DFT results

HSE06 ΔSCF on r²SCAN geometries gives the metal atom (of those within 4 Å) whose 1s level changes most at an O vacancy (charge +2) in a-GaZnO (Ga:Zn = 5:1) (remark: not checked against measurements; a learned potential made the glass; without the cell's charged background, about 0.2 eV higher per unit of positive charge; some sites include a lasting rearrangement of the glass) a Ga 2p core-level shift (CLS) averaged over 7 Ga sites and referenced to the mean Ga binding energy in the defect-free film of 0.70 eV, a ΔE_B(Ga 2p) relative to the Ga average in the defect-free film (minimum of 7 Ga sites) of -0.20 eV and a highest Ga 2p core-level shift among 7 Ga sites, relative to the mean Ga 2p binding energy of the defect-free film of 1.29 eV.
HSE06 ΔSCF predicts that a Ga atom (bonded to 4 N at 1.93 to 1.96 Å; 1.7 Å into the GaN from the interface at the N face (000-1) of GaN) in a stack of Al2O3 on GaN(0001) (remark: atoms' shifts narrowly missed their lab check; one small model of the interface; the glass has partly ordered) has a Ga 2p binding energy shift relative to the average inside the GaN layer of 0.12 eV.
LAK ΔSCF on r²SCAN geometries predicts that a Ga atom (neighbours O at 1.83, 1.83, 1.88 and 1.90 Å; nearest metal In at 3.01 Å) in In-Ga-Zn oxide (amorphous, 3:1:2 metal atomic ratio) (quenched sample no. 7, free of defects) (remark: not checked against measurements; a learned potential made the glass) has a ΔE_B(Ga 2p) with respect to the pristine-film Ga average of 0.02 eV.
HSE06 ΔSCF on r²SCAN geometries gives a metal with a share of the trapped electrons at an O vacancy holding one H (charge -1; with two electrons trapped on metals) in amorphous form of InGaZnO4 (remark: not checked against measurements; a learned potential made the glass; without the cell's charged background, about 0.2 eV higher per unit of positive charge; some sites may ionize in a larger cell; some sites aren't minima in HSE06; some sites include a lasting rearrangement of the glass; most sites are probably less stable than at charge +1) a Ga 2p core-level shift (CLS) averaged over 25 Ga sites and referenced to the mean Ga binding energy in the defect-free film of -0.59 eV, a ΔE_B(Ga 2p) relative to the Ga average in the defect-free film (minimum of 25 Ga sites) of -1.24 eV, a highest Ga 2p core-level shift among 25 Ga sites, relative to the mean Ga 2p binding energy of the defect-free film of -0.04 eV, an In 3d core-level shift (CLS) averaged over 36 In sites and referenced to the mean In binding energy in the defect-free film of -0.46 eV, a ΔE_B(In 3d) relative to the In average in the defect-free film (minimum of 36 In sites) of -1.22 eV and a highest In 3d core-level shift among 36 In sites, relative to the mean In 3d binding energy of the defect-free film of 0.42 eV.
HSE06 ΔSCF on r²SCAN geometries predicts that a Ga atom (neighbours O at 1.80, 1.81, 1.82 and 1.96 Å; nearest metal Ga at 3.02 Å; 2.63 Å from the defect) at interstitial H (charge +1; as a hydroxyl; nearest metals Zn at 2.4 Å, In at 2.6 Å, Ga at 2.6 Å, In at 2.8 Å and In at 3.1 Å) in In-Ga-Zn oxide (amorphous, 5:1:3 metal atomic ratio) (remark: not checked against measurements; a learned potential made the glass; without the cell's charged background, about 0.2 eV higher per unit of positive charge) has a ΔE_B(Ga 2p) with respect to the pristine-film Ga average of 0.12 eV.
LAK ΔSCF on r²SCAN geometries gives a Ga atom (neighbours O at 1.79, 1.85, 1.87 and 1.94 Å; nearest metal Zn at 3.06 Å) in In-Ga-Zn oxide (amorphous, 1:2:1 metal atomic ratio) (quenched sample no. 4, free of defects) (remark: not checked against measurements; a learned potential made the glass) a ΔE_B(Ga 2p) with respect to the pristine-film Ga average of -0.03 eV.
r²SCAN ΔSCF gives the hydrogen–arsenic complex (H_i–As_N) in wurtzite GaN in P63mc (charge -1, atom: Ga with 1 H at 1.61 Å, 3 N at 1.99 to 2.00 Å and 1 As at 2.30 Å, 1.6 Å from the defect) (remark: such values missed their lab check, which had only other elements) a change in gallium 2p binding energy from its perfect-crystal value of -1.10 eV, an initial-state Ga 2p binding-energy shift with respect to the pristine crystal of -0.81 eV and a core-hole screening component of the gallium 2p XPS chemical shift vs. the defect-free crystal of -0.29 eV.
HSE06 ΔSCF on r²SCAN geometries predicts that a Ga atom (with a share of the trapped electrons; neighbours O at 1.84, 1.86 and 1.92 Å; nearest metal In at 2.59 Å; 2.91 Å from the defect) at an O vacancy holding one H (charge -1; as H on metal; the missing O was bonded to 3 Ga; nearest metals Ga at 1.8 Å, Ga at 2.0 Å, Ga at 2.3 Å, In at 2.8 Å and Ga at 2.9 Å) in In-Ga-Zn oxide (amorphous, 1:4:1 metal atomic ratio) (remark: not checked against measurements; a learned potential made the glass; metals trap two of the electrons, and in HSE06 such forms are almost never as stable as charge +1; includes a lasting rearrangement of the glass; without the cell's charged background, about 0.2 eV higher per unit of positive charge) has a ΔE_B(Ga 2p) with respect to the pristine-film Ga average of -0.37 eV.
HSE06 ΔSCF on r²SCAN geometries predicts that the nearest metal to an H on metal at an O vacancy holding one H (charge +1) in a-InGaO (In:Ga = 3:1) (remark: not checked against measurements; a learned potential made the glass; without the cell's charged background, about 0.2 eV higher per unit of positive charge) has a Ga 2p core-level shift (CLS) averaged over 7 Ga sites and referenced to the mean Ga binding energy in the defect-free film of 0.24 eV, a ΔE_B(Ga 2p) relative to the Ga average in the defect-free film (minimum of 7 Ga sites) of -0.08 eV and a highest Ga 2p core-level shift among 7 Ga sites, relative to the mean Ga 2p binding energy of the defect-free film of 0.48 eV.
PBEsol ΔSCF on HSE06 geometries gives the mean line of the regular Ga atoms inside the Al0.25Ga0.75N in a stack of epitaxial Al0.25Ga0.75N constrained to the in-plane lattice of its GaN(0001) substrate (remark: one small model of the interface; the alloy is an ordered stand-in; includes this model's interface dipole) a Ga 2p binding energy shift relative to the average inside the GaN layer of 0.10 eV.
LAK ΔSCF on r²SCAN geometries gives a Ga atom (with a share of the trapped electrons; neighbours O at 1.85, 1.89 and 1.97 Å; nearest metal In at 2.64 Å; 1.71 Å from the defect) at an O vacancy (charge 0; the missing O was bonded to 3 In and 1 Ga; nearest metals Ga at 1.7 Å, In at 2.2 Å, In at 2.5 Å, In at 2.6 Å and Zn at 3.1 Å) in In-Ga-Zn oxide (amorphous, 1:3:2 metal atomic ratio) (remark: not checked against measurements; a learned potential made the glass) a ΔE_B(Ga 2p) with respect to the pristine-film Ga average of -0.82 eV.
r²SCAN ΔSCF gives the nearest metal to an H on metal at an O vacancy holding two H (charge 0) in In-Ga-Zn oxide (amorphous, 2:1:1 metal atomic ratio) (remark: not checked against measurements; a learned potential made the glass; some sites include a lasting rearrangement of the glass) a Ga 2p core-level shift (CLS) averaged over 4 Ga sites and referenced to the mean Ga binding energy in the defect-free film of -0.02 eV, a ΔE_B(Ga 2p) relative to the Ga average in the defect-free film (minimum of 4 Ga sites) of -0.28 eV, a highest Ga 2p core-level shift among 4 Ga sites, relative to the mean Ga 2p binding energy of the defect-free film of 0.28 eV, a 1σ width of the Ga 2p core-level shift (CLS) distribution for the 4 sites where that species is Ga of 0.23 eV, an In 3d core-level shift (CLS) averaged over 5 In sites and referenced to the mean In binding energy in the defect-free film of 0.29 eV and a ΔE_B(In 3d) relative to the In average in the defect-free film (minimum of 5 In sites) of 0.11 eV.